Simulation summary

Task: estimate the r2SCAN meta-GGA result for EuOF (space group R-3m).
Answer: net magnetization 2.00 Bohr magnetons per atom

Task: estimate the r2SCAN meta-GGA result for a neutral In-on-Ag antisite defect (10-fold site) in Au$_3$Ag$_2$In$_4$ (space group P3m1) (36-atom simulation cell).
Answer: electronic DOS in a window of about ±0.4 eV centered on the Fermi energy 0.329 states/eV per atom